Calculated properties

compound; symmetry; system; method; remark; result
glassy SrTiO3; -; reaction Ti-O + H2 → Ti-H + H-O of one molecule with one Ti-O bond, at one 1.84 Å bond picked for a low product, with the attacked Ti bonded to 5 O, and the leaving O to 1 Ti and 4 Sr at angles of 89°, 95°, 105° and 159° to the bond; r²SCAN+rVV10; "this method missed its lab check on reaction energies; a learned potential made the glass; other bonds change too; the search is unsure in glasses with a metal; reducing the cations instead may be far more favourable; the attacked bond doesn't fully break"; "free energy of reaction (each gas at 1 bar, 25 °C) 0.61 eV; free energy of reaction (each gas at 1 bar, 400 °C) 1.10 eV; free energy of reaction (each gas at 1 bar, 900 °C) 1.74 eV"
α-Al2O3; R-3c; C on Al's site next to F on O's site, charge +3, spin 1/2, about C1 symmetry; DD-PBE0 on HSE06 geometries; -; "net spin on all the Al atoms -0.02 electrons; net spin on all the C atoms 0.00 electrons; net spin on all the F atoms 0.00 electrons; net spin on all the O atoms 1.02 electrons"
tetragonal (P42/nmc) HfO2 with Mg on 6.25% of the cation sites and compensating vacancies on 3.12% of the O sites; -; clamped to the polar phase's (111) plane at +2% biaxial strain, in its own lowest orientation, one quasi-random Hf30Mg2O62 cell; PBEsol; "the same calculation in r2SCAN+rVV10 missed its lab check; the tetragonal cell is distorted, and is tetragonal only on average"; energy relative to the polar Pca21 film -1.9 meV per formula unit
HfSiO4; I41/amd; Cu on Hf's site, net spin 3 μB at charge 0 and 2 μB at charge -1; HISS; "the same atoms are lower as another defect; the spin is unsure; a lower electronic state was found; such values missed their lab check"; emission width at 0 K (electron capture at charge 0) 0.63 eV
low-cristobalite SiO2(101) carrying 4.9 non-geminal silanols per nm², with 2.5 HCl per nm² added; -; one impact of a neutral 25 eV Ar atom, incident along the normal, aimed at a point 0.1 Å from the highest Si atom, on a line that passes 1.16 Å from H 0.5 Å above the top and 0.81 Å from O 0.1 Å below the top, slab at 0 K; r2SCAN; "not checked against measurements; a longer run might end differently; one trajectory, not a mean"; lasting energy change (of the relaxed slab and whatever left it, at rest, over the untouched slab and the free projectile) 0.61 eV
N on O's site near the interface of amorphous HfO2 on amorphous InGaZn4O7; -; 0.2 Å into the amorphous InGaZn4O7 from interface 2, at a site bonded to 2 Hf + 1 Zn; HSE06; one site in one model; "net spin moment (charge state +2) 1 μB; length of the N atom's shortest bond, to O (charge state +2) 1.327 Å; intrinsic atomic orbital (IAO) charge of the N atom (charge state +2) -0.40 e; largest Hirshfeld spin of one atom, on N (charge state +2) 0.55 μB"
bare Ir(111); -; ordered monolayer of C6H6O (R-OH → RO* + ½ H2, R = phenyl), 5.24 molecules per nm², 2 per cell; rev-vdW-DF2; "this kind of calculation missed its lab check; such changes were mostly too negative"; change in work function on coating -1.55 eV
H transfer to the surface (SiH3Cl* → SiH2Cl* + H*) on the Si-terminated (112) slab of tetragonal WSi2 with a preadsorbed F layer of 12.1 atoms nm⁻²; -; in-plane cell area 1.24 nm²; rev-vdW-DF2; "not checked against measurements; the surface itself rearranges; an adsorbed state may be short-lived; the layer rearranges into a higher form than its reference, and a lower one may exist; the layer has a lower arrangement that the search missed; the search may have missed a lower arrangement of the layer; may include a further rebuilding of the surface"; reaction energy (each species adsorbed separately) -0.41 eV